Computed values

Crystal, Space group, Method, Remark, Net magnetic moment [μB/atom], observed
CrF5V, "C2/c, monoclinic", PBE+U, -, 0.00, saturation moment per atom = 0.123 μB
CuLa5S4, "Cm, monoclinic", r²SCAN, -, 0.00, -
O4PuRb, "Pmmm, orthorhombic", r²SCAN, -, 0.00, -
Fe7Mn2Pt3Si8, "Pmmm, orthorhombic", GGA-PBE, -, 0.00, -
EuNiGa2, Cmcm, r²SCAN, the magnetic order is undecided, 1.77, -
BaFe2O4, C2, r²SCAN+U, -, 0.00, -
ClF5 (chlorine(V) fluoride), "I4, tetragonal", r²SCAN, -, 0.00, -
Ti8NbC, R-3m, r²SCAN, -, 0.00, -